First-principles data

With r2SCAN meta-GGA, we obtain for Y2Cu3Zn (Cm) a bare conduction-electron plasma energy E_p of 4.02 eV, a smallest principal value of unscreened ħω_p of 3.25 eV, a lowest bulk plasmon energy of 12.83 eV, a −ε_1/ε_2 at 633 nm of 0.81, a solar absorptance of an opaque sample of 33 % and a daylight transmittance of a 10 nm film of 37 %.